compound & symmetry & method & remark & result \\
\hline
Ni$_2$Fe$_5$RuO$_{12}$ & R32 & r2SCAN+U & - & site magnetic moment (max.) 3.90 Bohr magnetons; net magnetization 0.00 T; energy change from FM to the most stable non-FM ordering -161.6 meV per magnetic atom \\
niobium diiodide & I4/mmm & r2SCAN+rVV10 & the magnetic order is undecided & site magnetic moment (max.) 0.81 Bohr magnetons; net magnetization 0.09 T; magnitude of the spin polarisation of the Fermi-level density of states 100 %; energy change from FM to the most stable non-FM ordering 1 meV per magnetic atom \\
LiLa$_2$RhO$_6$ & P2$_1$/c & r2SCAN meta-GGA & - & site magnetic moment (max.) 0.90 Bohr magnetons; net magnetization 0.19 T; magnitude of the spin polarisation of the Fermi-level density of states 100 %; energy change from FM to the most stable non-FM ordering 7 meV per magnetic atom \\
MoBr2F & Pmmn & r2SCAN+rVV10 & - & site magnetic moment (max.) 1.40 Bohr magnetons; net magnetization 0.00 T \\